formula  space group  theory  result
SrGa₂Te₄  #66  r2SCAN+rVV10  binding energy of a hydrogen-like donor 23.6 meV; orbital radius of a hydrogen-like donor 25.3 Å; static permittivity that screens a point charge 12.1
Ba7LuTa16O48  Cm  B3LYP  theoretical band gap 1.91 eV